At the LAK on r2SCAN geometries level, a Zn atom (bonded to 4 O at 1.90 to 2.03 Å) (the lower in coupling of 2 such) in amorphous phase of In-Ga-Zn-O with 1:1:4 cation stoichiometry (sample 3, generated by quenching, no defect introduced) (remark: such values missed their lab check; a learned potential made the glass; the sign means little, as η is near 1) shows a quadrupole coupling C_Q of ⁶⁷Zn of 20.3 MHz. At the harmonic transition-state theory on RPBE//rev-vdW-DF2 level, the reaction Pt(CH3)2(Cp)* → Pt(CH3)(Cp)* + CH3* on Si-terminated PtSi(011) (axes b < a < c) (remark: the barrier may be far too high, as the path may not begin at the reactant's lowest pose) shows a log10 of the forward rate constant in s⁻¹ (200 °C) of 7.5, a log10 of the forward rate constant in s⁻¹ (300 °C) of 8.6 and a log10 of the forward rate constant in s⁻¹ (400 °C) of 9.3. According to r2SCAN+rVV10, an O atom (in OH; bonded to H, and to Si of the surface) of reacted atomic O (turned into OH (with H from the slab, on Si)) on H-terminated 4H-SiC(0001) (one H per surface Si) (surface coverage 1.02 nm⁻²) (remark: other products may be lower) has a bond length O-H of 0.96 Å, a bond length O-Si (to the surface) of 1.64 Å and a height above the adsorbate-free surface's top heavy atom of 1.6 Å. According to RPBE//r2SCAN+rVV10, the reaction In(CH3)3(g) → In(CH3)2* + CH3* (dissociative adsorption) at two atoms of one trimer (bare As and bare As) on clean (2×2)-reconstructed GaAs(111)B surface (surface supercell of 1.66 nm²) (remark: r2SCAN+rVV10 missed its lab check on barriers; other bonds change too) has a reverse barrier of 0.59 eV. At the rev-vdW-DF2 on r2SCAN+rVV10 geometries level, Cd single atom on pristine 1H-phase WS2 monolayer, free-standing (remark: not checked against measurements) shows a barrier to pass through the sheet from where it lands of 8.95 eV. According to HSE06, interstitial As in h-BN [P63/mmc] (with the pure elements as reservoirs) (remark: a lower state may be missing; not checked against measurements) has a formation energy with Fermi level in mid gap of 6.22 eV, a most stable charge with Fermi level in mid gap of 0.00 e, a formation energy with Fermi level at valence band top (charge +3) of 3.09 eV, a formation energy with Fermi level at valence band top (charge +2) of 3.26 eV, a formation energy with Fermi level at valence band top (charge +1) of 4.01 eV and a formation energy with Fermi level at valence band top (charge 0) of 6.22 eV. At the ωB97M-V//ωB97X-D3(BJ) level, gaseous Mo(C2H4)(CO)2 (name: dicarbonyl(ethylene)molybdenum) shows a change in the anion's energy on relaxing from the neutral's geometry of -0.05 eV. At the optB88-vdW//rev-vdW-DF2 level, HCl adsorbed on the Mo(110) surface precovered with 8.9 × 10^14 Cl atoms/cm² (A = 1.12 nm²) (remark: the same calculation in rev-vdW-DF2 missed its lab check on clean surfaces; an adsorbed state may be short-lived; it binds differently on the clean surface) shows a change in adsorption energy from the clean surface (positive if weaker) of 0.14 eV. According to rev-vdW-DF2 on r2SCAN+rVV10 geometries, one Xe atom in low-density amorphous SiO2 (remark: not checked against measurements; the glass is a bond-switching model; in some cells the top is approximate, as no saddle converged) has a barrier to permeation (highest point of the easiest path through the glass, relative to the free gas, median over 5 cells) of 0.50 eV and a barrier to diffusion (highest point of the easiest path through the glass, relative to the lowest site, median over 5 cells) of 0.83 eV. According to r2SCAN+rVV10, one He atom in Al2O3 (amorphous) (min.-energy site, 1 cell, d(center–nearest atom) = 2.52 Å in pristine glass, min. contact d(He···Al) = 2.58 Å) (remark: not checked against measurements; a learned potential made the glass) has a solution energy (from the free gas, negative if bound) of 0.09 eV and a zero-point correction to the solution energy of 0.04 eV. At the HSE06 level, Al on Si's site in HfSiO4 [I41/amd] (charge +1, spin 1, about C2 symmetry, nucleus: O with 1 Si at 1.63 Å and 2 Hf at 2.11 to 2.32 Å, 2.75 Å from the atom with the most spin, mean of 2 alike) (remark: a lower, rearranged state exists) shows an isotropic ¹⁷O hyperfine coupling a of -2.71 MHz, an axial ¹⁷O hyperfine coupling b (A∥ = a + 2b) of -3.23 MHz, a quadrupole coupling eQVzz/h of ¹⁷O of 3.09 MHz, a field-gradient asymmetry η of 0.77, a net spin on the atom (in its Voronoi cell) of 0.035 electrons and a net s spin on the atom (in its PAW sphere) of 0.001 electrons. At the optB88-vdW//rev-vdW-DF2 level, the formation of MoO2(NH2)* and HBr* from MoO2(HBr)(NH2)* on the Mo/N-terminated (001) facet of β-phase Mo2N (remark: this method puts whole depositions too far uphill) shows a reaction energy (each species adsorbed separately) of -0.06 eV.